{"compound": "GaN", "system": "B_Ga–Al_Ga pair, charge +1, spin 1/2, about Cs symmetry, nucleus: Ga with 4 N at 1.93 to 2.05 Å, 5.21 Å from the atom with the most spin", "method": "r²SCAN on HSE06 geometries", "remark": "the isotropic part lacks core polarization; in a test radical the isotropic part was over 25% off the all-electron value", "gallium-69 contact hyperfine constant [MHz]": -10.3, "Ga-69 dipolar hyperfine constant A_dip (A∥ = A_iso + 2A_dip) [MHz]": 1.40}